SrPdGa2Si in Imm2
functional: r2SCAN meta-GGA
energy of formation: -0.60 eV per atom

orthorhombic barium orthoborate (Ba3(BO3)2) in Pnnm
functional: r2SCAN meta-GGA
mean Bader charge (Ba): 1.61 e
mean Bader charge (B): 2.39 e
mean Bader charge (O): -1.60 e